DFT results

HISS predicts that a V_O–F complex near the a-Al2O3/bixbyite In2O3(001) interface (1.9 Å from interface 1 on the amorphous Al2O3 side) (remark: one site in one model; shallow levels aren't counted) has a stable defect charge q over the entire band gap of bixbyite-type In2O3 of 1 e.